Simulation summary

We ran B3LYP-D4/C-PCM with no outer waters on the aqueous [Sr(NO3)(H2O)8]⁺ ion (capped square antiprismatic, singlet, ligand bound by 1 O; ligand, in any protonation state: nitrate) and found that its bond length from Sr to the ligand's O is 2.745 Å, its shortest bond length from Sr to water is 2.636 Å and its longest bond length from Sr to water is 2.692 Å.